* a parallel bilayer of SnS2 on GaS midway between AbbA BcA and AbbA CaB stacking, sites lettered from the bottom, anions in capitals, strained to a common lattice: optB86b-vdW (remark: not checked against measurements; sensitive to the choice of valence shells) stacking energy ΔE referenced to AbbA BcA 15.69 meV per unit cell, vertical distance between the nearest atomic planes of adjacent layers 3.181 Å
* monoclinic (P21/c) Hf0.5Zr0.5O2 with Ge on 6.25% of the cation sites, stress-free, one quasi-random Hf15Zr15Ge2O64 cell: DFT (r2SCAN) (remark: not checked against measurements) energy relative to the polar orthorhombic Pca2_1 phase -48.3 meV per formula unit
* gaseous IrMe(CO), name: carbonyl(methyl)iridium: ωB97X-D3(BJ) zero-point vibrational energy 1.210 eV, harmonic wavenumber of the lowest-frequency vibration 127 1/cm, max. harmonic vib. freq. 3136 1/cm
* reaction Rh(cod)(Cp)* → Rh(cyclo[CCHCHCHCH])(cod)* + H* on Rh(111) precovered with 5.7 NH per nm², 1.57 nm² cell, cod: 1,5-cyclooctadiene: harmonic transition-state theory on r2SCAN+rVV10//rev-vdW-DF2 (remark: the same calculation in rev-vdW-DF2 missed its lab check on clean surfaces' barriers; any barrier to entering the layer is left out; the slab's lower magnetic state isn't used; may be too fast, as any rise to the separated fragments isn't counted) log10 of the reactive sticking probability at 300 °C, assuming no blocking by the layer -0.1
* Rh(C2H5)(CO)2* dissociation into Rh(CO)2* and C2H5* on the Al/Rh-terminated RhAl(110) surface: r2SCAN+rVV10//rev-vdW-DF2 (remark: this method puts whole depositions too far uphill) ΔE_rxn (species adsorbed separately) -0.21 eV
* gaseous [FeCl2]2: ωB97M-V//PBE0-D3(BJ) (remark: spin-contaminated; a ground state's spin is unsure) ground-state multiplicity 1
* pristine GaAs (110) facet, C atom (bonded to 3 H and O) of intact adsorbed MeOH, surface coverage 0.74 nm⁻²: HSE06 ΔSCF on r2SCAN+rVV10 geometries (remark: its lab check passed, but had no case like this; less sure, as electrons probably drifted into a level that the hole pulls down) binding energy Eb of the carbon 1s level with respect to the vacuum level of the surface without adsorbates (calibrated to one measured line) 292.01 eV
* bare monoclinic HfO2(-111), etch step CH2F2(g) → CH2F (on 1 Hf and 1 O) + F (on 1 Hf) (CH2F2 breaking its C-F bond), 1.31 nm² cell: r2SCAN+rVV10 F-C separation at the saddle point (bond broken in the reaction) 1.98 Å, ν_imag of the transition state (lower bound) 323 1/cm
* brookite TiO2 with 4 In for Ti and 2 O vacancies in 8 formula units, most stable configuration found, fully relaxed cell: HSE06 on r2SCAN+rVV10 geometries (remark: the same calculation in r2SCAN+rVV10 missed its lab check; the rutile cell is probably only metastable; the brookite cell is probably only metastable; the brookite cell is partly reconstructed; these methods wrongly put other TiO2 phases below rutile; the brookite cell's phonons weren't tested) total energy with respect to the rutile phase -168.3 meV per formula unit
* Mg in place of one Ru atom 3.0 Å below the Ru(10-10) surface: RPBE on rescaled rev-vdW-DF2 geometries (remark: the same calculation in rev-vdW-DF2 missed its lab check on pure metals) E_sub (Mg replacing Ru, solid Mg and Ru as references) 0.59 eV, solute segregation energy (zero at the corresponding site 4.6 Å deep, negative where this site is more stable) -0.01 eV
* third intermediate in the aqueous cleavage of the Si-O bond of Si(OH)F2-OSiH3 (a cluster model of SiO2) by F⁻ with NH4⁺, 3 further explicit waters, etchant at 1 mol/L, its parts already together, associative path; at this point: adduct: B3LYP-D4/C-PCM Si–O_LG distance (LG: leaving group) 2.011 Å
* Si(111), with one H on each top Si atom, etch step (*Si)GeH(OH)2 → *SiH + Ge(OH)2(g) (Ge(OH)2 leaving), 1.15 nm² cell: transition-state theory on ωB97M-V//r2SCAN+rVV10 (remark: r2SCAN+rVV10 missed its lab check on barriers) log10[k(25 °C)/s⁻¹] for crossing the barrier -17.9, log10[k(250 °C)/s⁻¹] for crossing the barrier -4.7, log10[k(600 °C)/s⁻¹] for crossing the barrier 2.4
* rutile GeO2 [P42/mnm], Va_Ge, charge -2, spin 1, about Ci symmetry, nucleus: O with 2 Ge at 1.77 to 1.78 Å, 2.77 Å from the atom with the most spin, mean of 2 alike: PBEsol on HSE06 geometries ¹⁷O isotropic hyperfine coupling constant -5.21 MHz, ¹⁷O axial hyperfine parameter b with A∥ = a + 2b -4.92 MHz, net spin within the atom's Voronoi cell 0.076 electrons
* the reaction chain-C6* → 2 CCC* on Co/Si-terminated CoSi(100), chain-C6: a chain of bare carbon atoms: RPBE//rev-vdW-DF2 (remark: not checked against measurements) ΔE_rxn (species adsorbed separately) 0.87 eV
* gas-phase dissociative electron attachment e⁻ + Ir(acac)(CO) → Ir(CO)⁻ + acac, acac: acetylacetonato: PBE0-D3(BJ)//ωB97X-D3(BJ) (remark: not checked against measurements) thermochemical onset at 0 K 2.39 eV
* initially bare monoclinic ZrO2(-111), after adsorbing 6.8 HF per nm², removal of one surface atom as H2O(g), 1.33 nm² cell: HSE06//r2SCAN+rVV10 (remark: not checked against measurements; a rebuilt layer, which a real surface needn't reach; an upper bound) ΔE_removal at the most favorable site found, with any ligands drawn from the surface 1.19 eV
* NiAl [Pm-3m], vacancy-mediated molybdenum diffusion, on the Al sublattice, in a pair with one Al vacancy: DFT (r2SCAN) (remark: not checked against measurements; activation energies built on it missed their lab check) 3D migration barrier 2.23 eV, highest saddle-point energy for solute jumps, relative to the most stable solute–vacancy pair 2.23 eV
* amorphous Si3N4 with 4.3 NH2 and 4.3 NH per nm², carrying the product of Mo(cht)(CO)3 → Mo(cht)(CO)2* + CO, reaction Mo(cht)(CO)2* + H2 → MoH(cht)(CO)2* + H* (with that H on an atom that held the fragment), 1.16 nm² cell: r2SCAN+rVV10 (remark: not checked against measurements; a lower path may exist; its edge-sharing tetrahedra may be unusually reactive; one patch of a glass that a learned potential made; the adsorbed and transition states count from slightly different forms of the surface; the reference surface relaxed to a lower form; the slab has a lower form) activation barrier from the adsorbed state 1.03 eV
* amorphous InZnO_x (In/Zn = 1/1), O atom (bonded to 2 In and 2 Zn; 3.37 Å from the defect) at interstitial H (charge +1; as a hydroxyl; nearest metals Zn at 2.5 Å, In at 2.6 Å, In at 2.6 Å, Zn at 2.6 Å and Zn at 2.9 Å): LAK on r2SCAN geometries (remark: such values missed their lab check; a learned potential made the glass; includes a lasting rearrangement of the glass) ¹⁷O C_Q 1.38 MHz
* polar orthorhombic Hf0.5Zr0.5O2 (space group 29) with a cation-site Ce fraction of 6.25%, (111) layer under equibiaxial strain of -3%, one Hf15Zr15Ce2O64 special quasi-random cell, domain-wall-free polarization reversal through the tetragonal phase: r2SCAN+rVV10 (remark: this method missed its lab check; real films switch at far lower fields) intrinsic Ec from the steepest slope of the path (forward) 12.7 MV/cm, Ec,int from the path's maximum slope, backward direction 8.3 MV/cm
* gaseous Sn(CH2Ph)Cl3, name: (benzyl)trichlorotin: ωB97M-V//ωB97X-D3(BJ) Cl 3p character of the excess-electron orbital in the relaxed anion 36 %, Sn 5s character of the excess-electron orbital in the relaxed anion 27 %, Sn 5p character of the excess-electron orbital in the relaxed anion 23 %, C 2p character of the excess-electron orbital in the relaxed anion 8 %, √⟨r²⟩ of the excess-electron orbital at the anion's equilibrium structure 2.3 Å
* InF3(01-12), reaction In* + F* + Hacac(g) → In(acac)* + HF(g) at a top In atom (originally bonded to 6 F), 1.17 nm² cell: rev-vdW-DF2//r2SCAN+rVV10 (remark: not checked against measurements) reaction energy of the ligand uptake step -0.32 eV
* substitutional Cl at the O site in low-density amorphous InGaZnO4 (ρ = 5.53 g/cm³), EF at the CBM, chemical potentials referenced to ½Cl2 and ½O2: DD-PBE0 (remark: a learned potential made the glass; not checked against measurements; some of its traps are shallow in r2SCAN, and may ionise in a larger cell) standard deviation of the formation energy over sites, charge state -1 0.64 eV
* bare W(110), inhibitor layer of methoxytrimethylsilane (bound by SiMe3(OMe) → SiC4H11O* + ½ H2), 1.48 nm² cell: r2SCAN+rVV10 (remark: this method missed its lab check on layers' densities and losses) incremental reaction energy per molecule from 0 to 0.7 molecules per nm² -1.34 eV, incremental reaction energy per molecule from 0.7 to 1.3 molecules per nm² -1.18 eV
* F⁻ production by DEA to gas-phase TaF2 with TaF as the neutral fragment: B2GP-PLYP-D3(BJ)//ωB97X-D3(BJ) (remark: not checked against measurements; a ground state's spin is unsure; spin-contaminated) thermochemical onset at 0 K 3.25 eV
* solid Ca(C9H10BN6)2 (C9H10BN6 has SMILES c1cnn([BH-](n2cccn2)n2cccn2)c1), molecular crystal, space group P21/c, 4 formula units per primitive cell, hypothetical packing copied from the Sr analogue: rev-vdW-DF2 ρ 1.371 g cm⁻³, unit cell dimension along the unique axis 14.785 Å
* isolated system of one neutral arsenic atom and one neutral indium atom, energies in the center-of-mass system, collision at zero impact parameter, lowest state found: scalar-relativistic CCSD(T) (remark: not checked against measurements) distance of closest approach at 1 eV 1.968 Å, distance of closest approach at 3 eV 1.840 Å, distance of closest approach at 10 eV 1.628 Å, distance of closest approach at 30 eV 1.391 Å, distance of closest approach at 100 eV 1.123 Å, distance of closest approach at 300 eV 0.896 Å
* bare Cu(100) slab, Si atom (in C3H9Si; bonded to 3 C, and to 2 Cu of the surface) of the adsorbed product of the step SiMe3(NMe2) → SiMe3* + NMe2*, surface coverage 0.99 nm⁻²: r2SCAN ΔSCF on r2SCAN+rVV10 geometries (remark: its lab check passed, but had no case like this; the product may have lower forms) Si 2p3/2 core-level binding energy relative to EF (calibrated against one experimental peak) 99.60 eV
* HfSiO4 [I41/amd], H_i, total magnetization (μB): 0 for q = +1, 1 for q = 0: DFT (r2SCAN) (remark: one charge is never the lowest (negative U); one vibration describes it poorly; such values missed their lab check) electron–phonon coupling strength (Huang–Rhys factor) in charge state +1, from the geometry of charge state 0 46, effective phonon energy at charge +1, +1/0 configuration coordinate 94 meV, effective phonon energy at charge 0, +1/0 configuration coordinate 43 meV
* gas-phase reaction WOF4(NMe3) → WOF4 + NMe3: a collision-limit estimate on ωB97M(2)//PBE0-D3(BJ) (remark: not checked against measurements) log10 of the upper-bound first-order rate constant (s⁻¹) in the high-pressure limit at 200 °C 5.0, log10 of the upper-bound first-order rate constant (s⁻¹) in the high-pressure limit at 300 °C 7.3, log10 of the upper-bound first-order rate constant (s⁻¹) in the high-pressure limit at 400 °C 8.8
* bare Mo(110), reaction [CHO2]* + Mo(CO)6 → [CHO2]Mo(CO)5* + CO at a full inhibitor layer of HCOOH (bound by HCOOH → CHO2* + ½ H2; 7.2 per nm²), 1.54 nm² cell: r2SCAN+rVV10 reacting Mo–O bond distance at the saddle point 2.62 Å, reacting Mo–C bond distance at the saddle point 2.70 Å
* the aqueous cleavage of the Si-O bond of SiF3-OSiH3 (a cluster model of SiO2) by HF with acetic acid, 3 further explicit waters, etchant at 1 mol/L, its parts already together, associative path: ωB97M-V/SMD//B3LYP-D4 (remark: this method missed its lab check) contribution of the gas-phase electronic energy to Δ‡G at T = 25 °C 1.7 kJ/mol, solvation contribution to the Gibbs free energy of activation (implicit solvent, 25 °C) 34.0 kJ/mol, ΔZPE‡ at 25 °C -5.7 kJ/mol, thermal enthalpy correction to ΔG‡ (excluding ZPE) at 25 °C 0.2 kJ/mol, −TΔ‡S (25 °C) -2.2 kJ/mol